DFT results

| Compound | Symmetry | Case | Theory | Remark | Result |
|---|---|---|---|---|---|
| ordered Ba0.25Sr0.75ZrO3 | P-42m, no. 111 | (001) biaxial strain, ε∥ = +1%, ε⊥ = 0 | rigid-ion Morse (force field) | - | strain energy 3.138 meV atom⁻¹; average in-plane stress (σxx + σyy)/2 (tensile > 0) 3.459 GPa |
| Cs3Na6SbAs2O12 | I222, no. 23 | - | DFT-PBEsol | - | theoretical minimum direct band gap 2.796 eV |
| Fe2Co3Ge | P-3m1 | - | DFT-r2SCAN | doubtful: two programs disagree under PBEsol | reflectivity at 589 nm 60.42 %; refractive index at 589 nm 3.534; imaginary refractive index (589 nm) 3.893; imaginary refractive index (193 nm) 1.897 |
| ZrVCu2Ga4 | P4mm, no. 99 | - | DFT-r2SCAN | - | compression modulus 122 GPa |
| Hf6SnBi2 | P-62m, no. 189 | [0001] axis strained uniaxially by -1.5% | r²SCAN+D3(BJ) | - | N(E) within ~0.2 eV of EF 0.408 states/eV per atom |
| CsAuMnTe2 | Cmme, no. 67 | two-up, one-down spin sequence | SOGGA11 | - | largest atomic spin magnetic moment 4.164 Bohr magnetons; E − E(FM start) -162.3 meV per Mn atom |
| TaTi3V6W2 | R3m, no. 160 | - | DFT-PBEsol | - | cell volume per atom 15.0 Å3/atom |
| Pd4Ag5 | C2/m, no. 12 | biaxial ε∥ = -0.75%, (001) plane | DFT-PBEsol | - | cell volume per atom 15.5 Å3/atom |